{"formula": "bond-breaking step that turns adsorbed HCN into adsorbed CH plus nitrogen adatom on Co/Si-terminated CoSi2(110)", "xc": "harmonic transition-state theory on rev-vdW-DF2", "remark": "this method missed its lab check on barriers", "decadic logarithm of the forward rate coefficient in s⁻¹ at 200 °C": 2.8, "decadic logarithm of the forward rate coefficient in s⁻¹ at 300 °C": 4.6, "decadic logarithm of the forward rate coefficient in s⁻¹ at 400 °C": 5.9, "log10 of the site-normalized backward rate constant in s⁻¹ at unit coverages, 300 °C": 2.5, "log10 of the reaction probability per gas-surface collision at 300 °C": -0.4}
{"formula": "the reaction CHC(C)O* → CCO* + CH* on Ir(211)", "xc": "harmonic transition-state theory on optB88-vdW//rev-vdW-DF2", "remark": "the same calculation in rev-vdW-DF2 missed its lab check on barriers", "decadic logarithm of the forward rate coefficient in s⁻¹ at 200 °C": 4.4, "decadic logarithm of the forward rate coefficient in s⁻¹ at 300 °C": 6.1, "decadic logarithm of the forward rate coefficient in s⁻¹ at 400 °C": 7.2, "log10 of the site-normalized backward rate constant in s⁻¹ at unit coverages, 300 °C": 5.5}
{"formula": "reaction SiCH3* → CH3* + Si* on Si-terminated hexagonal MoSi2(10-11)", "xc": "harmonic transition-state theory on RPBE//rev-vdW-DF2", "decadic logarithm of the forward rate coefficient in s⁻¹ at 200 °C": -4.2, "decadic logarithm of the forward rate coefficient in s⁻¹ at 300 °C": -1.3, "decadic logarithm of the forward rate coefficient in s⁻¹ at 400 °C": 0.7, "log10 of the site-normalized backward rate constant in s⁻¹ at unit coverages, 300 °C": 0.2}
{"formula": "step in which adsorbed CH3C(C)C(CH2)(CH3)O and adsorbed O react to give adsorbed CH3C(C)C(CH)(CH3)O and adsorbed OH on Ru(0001)", "xc": "harmonic transition-state theory on r2SCAN+rVV10//rev-vdW-DF2", "remark": "the same calculation in rev-vdW-DF2 missed its lab check on barriers", "log10 k_fwd (s⁻¹ per site, unit coverages) at 200 °C": -4.2, "log10 k_fwd (s⁻¹ per site, unit coverages) at 300 °C": -1.2, "log10 k_fwd (s⁻¹ per site, unit coverages) at 400 °C": 1.0, "log10 of the site-normalized backward rate constant in s⁻¹ at unit coverages, 300 °C": 4.2}